rVV10 run on InCl2Br [C2/m], [010]–[001] shear strain: +4.5% finished: E(ε) − E(0) = 1.632 meV/atom, shear stress = 0.406 GPa
DFT (PBEsol) run on HfZr2SiC4 [P3m1], (11-20) biaxial strain, ε = -1.5% finished: E(ε) − E(0) = 4.990 meV/atom, average of the two in-plane principal stresses (tension taken as positive) = -3.530 GPa
PET-MAD-S 1.6 (machine-learned potential) run on MgCO3 [P321], +2% uniaxial strain along [0001] finished: E(ε) − E(0) = 1.702 meV/atom, uniaxial stress σ (positive in tension) = 2.893 GPa
DFT (PBEsol) run on ZnMg3S3Se [R3m], +0.5% biaxial strain in the (11-20) plane finished: E(ε) − E(0) = 0.343 meV/atom, average of the two in-plane principal stresses (tension taken as positive) = 0.489 GPa